Computed values

| Crystal | Symmetry | Method | Remark | Result |
|---|---|---|---|---|
| Cr$_3$C$_{14}$Te$_6$ | #147 | r2SCAN meta-GGA | the magnetic order is undecided | net magnetization 0.33 μ_B/atom |
| TbP5O14 | P21/c | r2SCAN meta-GGA | - | formation energy -2.54 eV per atom |